Simulation summary

Compound	Symmetry	Case	Theory	Result
ordered Cd0.6Hg0.4Se	R3m, no. 160	-0.5% biaxial strain parallel to (10-10)	r2SCAN	strain energy per atom 0.299 meV atom⁻¹; mean in-plane normal stress in the tension-positive convention -0.332 GPa
ordered AlP0.6As0.4	R3m, no. 160	+2.4% biaxial strain parallel to (0001)	PBEsol	strain energy per atom 12.78 meV atom⁻¹; mean in-plane normal stress in the tension-positive convention 3.908 GPa
MgBe5S2Te4	P3m1	-1.5% uniaxial strain along [0001]	PBEsol+D3(BJ)	strain energy per atom 1.999 meV atom⁻¹; applied uniaxial stress (σ > 0 for tension) -2.072 GPa
KCdSbCl6	P312	-2% biaxial strain in the (0001) plane	optPBE-vdW	strain energy per atom 3.062 meV atom⁻¹; mean in-plane normal stress in the tension-positive convention -0.709 GPa
CdGa4P4Se	R3m, no. 160	[1-100], [11-20] shear strain component = +1.8%	r2SCAN	strain energy per atom 1.100 meV atom⁻¹; τ 0.904 GPa
ordered Cs0.5Li0.5CuBr2	I222, no. 23	under uniaxial strain of +1% in the [100] direction, other dimensions fixed	r2SCAN	strain energy per atom 0.210 meV atom⁻¹; applied uniaxial stress (σ > 0 for tension) 0.205 GPa
L12 MnNi3	-	+1% [001] uniaxial strain	PET-OMat-S (machine-learned potential)	strain energy per atom 0.486 meV atom⁻¹; applied uniaxial stress (σ > 0 for tension) 1.433 GPa
Ge2SeTe	R3m	+3% uniaxial strain along [1-100], other dimensions held	rVV10	strain energy per atom 4.914 meV atom⁻¹; applied uniaxial stress (σ > 0 for tension) 1.791 GPa
Ga4NP2As	I-42m, no. 121	[110], [001] shear strain component = +5.4%	PBEsol	strain energy per atom 12.36 meV atom⁻¹; τ 4.066 GPa
CsTlO2	R-3m, no. 166	-2.25% biaxial strain parallel to (0001)	SevenNet-0 (machine-learned potential)	strain energy per atom 8.347 meV atom⁻¹; mean in-plane normal stress in the tension-positive convention -3.236 GPa
CsC2O2	C2/m, no. 12	under uniaxial strain of +2.4% in the [010] direction, other dimensions fixed	MS1	strain energy per atom 0.963 meV atom⁻¹; applied uniaxial stress (σ > 0 for tension) 0.949 GPa
AlNbO4	Cmmm, no. 65	-1.5% [100] uniaxial strain	MACE-MPA-0+D3(BJ) (machine-learned potential)	strain energy per atom 3.700 meV atom⁻¹; applied uniaxial stress (σ > 0 for tension) -7.603 GPa